Calculated properties

Calculations on tetragonal Sr₃Mg₂Zn (space group P4/mmm, tetragonal) with r²SCAN yield a N(EF) of 0.79 per eV per atom.
With r²SCAN, we obtain for Sr3Ag2Sn3 (space group Cmcm) a N(EF) of 0.44 per eV per atom.